Calculated properties

Li-site Mg in LiC (Immm) (under -1.5% of biaxial strain in the (100) plane, 12.5% Mg) was studied in PBE, where its computed widest gap near the Fermi level equals 3.062 eV and its computed gap between filled and empty levels equals 0.000 eV.

Within PBE, SnGe2Si3N8 (C2) is found to have a computed widest gap near the Fermi level of 2.103 eV and a computed gap between filled and empty levels of 2.103 eV.

Within PBEsol, ordered MgS0.75Te0.25 (P3m1) is found to have a computed widest gap near the Fermi level of 1.207 eV and a computed gap between filled and empty levels of 1.207 eV.

Within HSE06@PBE, monoclinic potassium hexabromostannate (remark: doubtful) is found to have a computed widest gap near the Fermi level of 2.791 eV.

O-site N (site 3 of 6) in ordered Hf0.75Zr0.25O2 (Pmm2) (12.5% N) was studied in HSE06 (remark: doubtful), where its computed widest gap near the Fermi level equals 4.116 eV, its net spin moment of the cell equals 0.333 μB and its largest spin moment on one atom equals 0.205 μB.

PtTiGe (I-4m2) (under +0.8% of biaxial strain in the (001) plane (on the ordered crystal's own axes)) was studied in LDA, where its computed widest gap near the Fermi level equals 0.809 eV and its computed gap between filled and empty levels equals 0.809 eV.

A neutral vacant Se site in a sheet of ordered GaSe0.5S0.5 (36-atom cell) was studied in HSE06 (remark: doubtful: the k-mesh, or the interpolation on it, may be too coarse), where its computed widest gap near the Fermi level equals 1.482 eV and its computed gap between filled and empty levels equals 1.482 eV.

W-site Nb in hexagonal tungsten(VI) oxide (P6/mmm) (11.1% Nb) was studied in r2SCAN, where its computed widest gap near the Fermi level equals 1.020 eV and its computed gap between filled and empty levels equals 0.000 eV. In the lab, WO3 (hexagonal, P6/mmm) shows an optical gap of 3.17 eV (nanostructure, hydrothermal nanosheet film grown with 20% ethanol, UV-Vis Tauc plot).